Computed values

Within r²SCAN+U+rVV10, CuO<sub>5</sub>Se<sub>2</sub> in #15 is found to have a theoretical VBM–CBM gap of 2.14 eV. Bi<sub>2</sub>SeSi<sub>2</sub> in #11 was studied in r²SCAN+rVV10, where its theoretical VBM–CBM gap equals 0.00 eV. Cs26B2P6Te7 in P-3 was studied in DFT-HSE06, where its theoretical VBM–CBM gap equals 0.99 eV. BaSO4 in Cmcm was studied in DFT-HSE06, where its theoretical VBM–CBM gap equals 6.79 eV. CaFeLiN<sub>2</sub> in #14 was studied in DFT-r2SCAN, where its theoretical VBM–CBM gap equals 1.16 eV. Within DFT-HSE06, FORh in #62 is found to have a theoretical VBM–CBM gap of 2.69 eV. Within DFT-r2SCAN, FeY in #63 is found to have a theoretical VBM–CBM gap of 0.00 eV. BaCdPt in #216 was studied in r²SCAN+rVV10, where its theoretical VBM–CBM gap equals 0.00 eV.